First-principles data

rhombohedral CdGaSbSe (space group R3m), V(Cd), Δμ at the growth limit of lowest defect ΔH_f by r²SCAN+rVV10 with HSE06 band edges (remark: further charges may be stable) -> formation energy at the VBM for charge state -1 1.76 eV, formation energy at the VBM for charge state -2 2.15 eV
monoclinic Ir3Si5 (space group P2_1/c), B(Si), Wyckoff position 4e (0.26, 0.51, 0.71), at the chemical potential limit most favorable to the defect by r²SCAN with HSE06 band edges -> formation energy at the VBM for charge state 0 1.51 eV, formation energy at the VBM for charge state -1 1.53 eV